crystal, symmetry, system, functional, result, measured
Cs₂PbSnI₆, Pmc2₁, -, LDA, mean atomic volume 40.8 Å³/atom, -
BiSbTe₃, -, sheet, GGA-PBEsol, electron affinity χ 4.40 eV, -
orthorhombic ZnGeN₂, Pna2₁, -, GGA-PBE, effective mass of electrons 0.18 m_e, -
InP, Pa-3, -, HSEsol, calculated band-gap energy 0.26 eV, "InP (zincblende, F-43m): band gap 1.34 eV (300 K, direct)"
RbLuF4, R-3m, -, GGA-PBEsol, modulus of rigidity (Hill average) 29.60 GPa; polycrystalline Young's modulus (Hill) 76.31 GPa; c11 103.6 GPa; c12 52.49 GPa; c13 34.39 GPa; c33 96.33 GPa, -
MgZn₅O₆, Cm, +0.8% (001) biaxial strain, rigid-ion Morse (force field), elastic strain energy 0.779 meV atom⁻¹; average in-plane stress (σxx + σyy)/2 (tensile > 0) 1.304 GPa, -
LaNbC₂, P4/mmm, in the ScNbC₂ lattice, GGA-PBEsol, electronic density of states near the Fermi level (within about 0.2 eV) 0.279 states/eV per atom; average electron speed at the Fermi level 5.388 10⁵ m/s, -
CuCo2MnGe2, P-3m1, +4.5% shear strain between [1-100] and [0001], GGA-PBEsol, electronic density of states near the Fermi level (within about 0.2 eV) 0.791 states/eV per atom; degree of spin polarisation around EF -17.93 %; largest atomic spin magnetic moment 2.814 μ_B; elastic strain energy 2.384 meV atom⁻¹; shear stress σs 1.462 GPa, -